Calculated properties

| compound | space group | case | theory | remark | substitutional energy [eV] |
|---|---|---|---|---|---|
| Au4ZrSc5 | P4/mmm | silver atom occupying a gold lattice site (site 2 of 2), 1/16 substitution | LDA | doubtful: it includes the strain energy of another functional's geometry | 1.0 |
| BaPd3Ga4 | P4/mmm | Zn substituting for Ga, 1 in 16 | r²SCAN+SOC | doubtful: it includes the strain energy of another functional's geometry | 0.3 |
| CuNiMg2 | Fm-3m | gold atom occupying a copper lattice site, 1/8 substitution | r2SCAN | - | -1.0 |
| Al4Pt2Ru | R-3m | silver atom occupying a platinum lattice site, 1/8 substitution | PET-OMat-S (machine-learned potential) | - | 2.2 |